Calculated properties

- Ga<sub>6</sub>NP<sub>2</sub>As<sub>3</sub> (C2), neutral interstitial As, cell size N<sub>atoms</sub> = 36: r2SCAN meta-GGA (remark: doubtful) net spin magnetization integrated over the cell 0.360 Bohr magnetons, largest single-site spin moment (m<sub>max</sub>) 0.107 Bohr magnetons